orthorhombic Mo1 Ni5 Pt6 in Immm, orthorhombic / EAM (force field) / lowest Γ-point phonon frequency excluding acoustic modes (imaginary reported as negative) 53.95 cm⁻¹
rhombohedral Bi1 In1 Te2 in R$\bar{3}$m, rhombohedral / PET-OMat-S (machine-learned potential) / lowest Γ-point phonon frequency excluding acoustic modes (imaginary reported as negative) 38.83 cm⁻¹
Ag2CuAl2 in Imm2 / PET-OMat-S (machine-learned potential) (remark: doubtful: it relaxed to a cell whose proportions differ from the given one's by over 8%) / lowest Γ-point phonon frequency excluding acoustic modes (imaginary reported as negative) 96.40 cm⁻¹
monoclinic Ag1 Se4 Te1 in P2/c, monoclinic / DFT (PBEsol) / lowest Γ-point phonon frequency excluding acoustic modes (imaginary reported as negative) 17.81 cm⁻¹
tetragonal ordered Ta$_{0.2}$Nb$_{0.8}$ in I4/m, tetragonal / PET-MAD-S 1.6 (machine-learned potential) / lowest Γ-point phonon frequency excluding acoustic modes (imaginary reported as negative) 104.9 cm⁻¹
rhombohedral F6 Pd1 Ru1 in R$\bar{3}$, rhombohedral / DFT (PBEsol) / lowest Γ-point phonon frequency excluding acoustic modes (imaginary reported as negative) 131.9 cm⁻¹
tetragonal Ag4 Ti1 in I4/m, tetragonal / EAM (force field) / lowest Γ-point phonon frequency excluding acoustic modes (imaginary reported as negative) 105.2 cm⁻¹
rhombohedral Cu2 Ga1 Ru1 Sc4 in R$\bar{3}$m, rhombohedral / DFT (PBEsol) / lowest Γ-point phonon frequency excluding acoustic modes (imaginary reported as negative) 88.98 cm⁻¹
monoclinic Au5 Ni1 in C2/m, monoclinic / EAM (force field) (remark: doubtful: it relaxed to a cell whose proportions differ from the given one's by over 8%) / lowest Γ-point phonon frequency excluding acoustic modes (imaginary reported as negative) 53.41 cm⁻¹
K2SCl6 in C2/m / PET-OMAD-S (machine-learned potential) / lowest Γ-point phonon frequency excluding acoustic modes (imaginary reported as negative) 16.07 cm⁻¹
tetragonal Al4 Co5 Fe1 in P4/mmm, tetragonal / PET-OMat-S (machine-learned potential) / lowest Γ-point phonon frequency excluding acoustic modes (imaginary reported as negative) 100.5 cm⁻¹
tetragonal ordered Mg$_{0.5}$Hg$_{0.5}$Te in I$\bar{4}$2d, tetragonal / DFT (PBEsol) / lowest Γ-point phonon frequency excluding acoustic modes (imaginary reported as negative) 25.54 cm⁻¹
Ti3VCo4 in P4/mmm / DFT (PBEsol) / lowest Γ-point phonon frequency excluding acoustic modes (imaginary reported as negative) 88.15 cm⁻¹
hexagonal Ca1 S2 Y1 in P6$_3$/mmc, hexagonal / DFT (PBEsol) / lowest Γ-point phonon frequency excluding acoustic modes (imaginary reported as negative) 73.13 cm⁻¹
rhombohedral C1 Hf3 N2 Zr1 in R3m, rhombohedral / MACE-MPA-0 (machine-learned potential) / lowest Γ-point phonon frequency excluding acoustic modes (imaginary reported as negative) 68.53 cm⁻¹
triclinic Cu4 Pt7 in P$\bar{1}$, triclinic / PET-OMAD-S (machine-learned potential) / lowest Γ-point phonon frequency excluding acoustic modes (imaginary reported as negative) 62.49 cm⁻¹
orthorhombic Ag3 Br1 I2 in Imm2, orthorhombic / PET-OMAD-S (machine-learned potential) / lowest Γ-point phonon frequency excluding acoustic modes (imaginary reported as negative) 19.65 cm⁻¹
tetragonal Mn1 Sn4 Te5 in I4, tetragonal / PET-OMat-S (machine-learned potential) (remark: not the ground state) / lowest Γ-point phonon frequency excluding acoustic modes (imaginary reported as negative) 40.57 cm⁻¹
La2NiGa6 in Fm-3m / SevenNet-0 (machine-learned potential) / lowest Γ-point phonon frequency excluding acoustic modes (imaginary reported as negative) 53.93 cm⁻¹
orthorhombic Ca1 Pd2 Sn1 in Pmmn, orthorhombic / PET-MAD-S 1.6 (machine-learned potential) / lowest Γ-point phonon frequency excluding acoustic modes (imaginary reported as negative) 64.89 cm⁻¹
orthorhombic O3 Sr1 in Aea2, orthorhombic / DFT (PBEsol) / lowest Γ-point phonon frequency excluding acoustic modes (imaginary reported as negative) 58.22 cm⁻¹
cubic In1 Pd1 Pt1 Y1 in F$\bar{4}$3m, cubic / DFT (PBEsol) / lowest Γ-point phonon frequency excluding acoustic modes (imaginary reported as negative) 71.63 cm⁻¹
hexagonal Al2 P1 Zr6 in P$\bar{6}$2m, hexagonal / DFT (PBEsol) / lowest Γ-point phonon frequency excluding acoustic modes (imaginary reported as negative) 109.9 cm⁻¹
rhombohedral Ba1 Cu1 Ge1 Sr1 in R3m, rhombohedral / DFT (PBEsol) / lowest Γ-point phonon frequency excluding acoustic modes (imaginary reported as negative) 64.79 cm⁻¹
rhombohedral ordered Hg$_{0.2}$Zn$_{0.8}$Se$_{0.2}$Te$_{0.8}$ in R3m, rhombohedral / Stillinger-Weber (force field) / lowest Γ-point phonon frequency excluding acoustic modes (imaginary reported as negative) 30.62 cm⁻¹
tetragonal Hg2 S4 Si1 in I$\bar{4}$2m, tetragonal / PET-OMat-S (machine-learned potential) / lowest Γ-point phonon frequency excluding acoustic modes (imaginary reported as negative) 22.89 cm⁻¹
orthorhombic Ag9 Cu1 in Pmmm, orthorhombic / EAM (force field) / lowest Γ-point phonon frequency excluding acoustic modes (imaginary reported as negative) 23.40 cm⁻¹
La3CSb in P63/mmc / DFT (PBEsol) / lowest Γ-point phonon frequency excluding acoustic modes (imaginary reported as negative) 62.44 cm⁻¹
Ta2WMo2 in Fmm2 / DFT (PBEsol) / lowest Γ-point phonon frequency excluding acoustic modes (imaginary reported as negative) 72.36 cm⁻¹
orthorhombic In2 La1 Y3 in Pmc2$_1$, orthorhombic / MACE-MPA-0 (machine-learned potential) / lowest Γ-point phonon frequency excluding acoustic modes (imaginary reported as negative) 28.35 cm⁻¹
trigonal Co4 Fe1 in P$\bar{3}$m1, trigonal / DFT (PBEsol) / lowest Γ-point phonon frequency excluding acoustic modes (imaginary reported as negative) 37.12 cm⁻¹
tetragonal Al1 Rh5 Ti4 in P4/mmm, tetragonal / PET-OMAD-S (machine-learned potential) / lowest Γ-point phonon frequency excluding acoustic modes (imaginary reported as negative) 52.22 cm⁻¹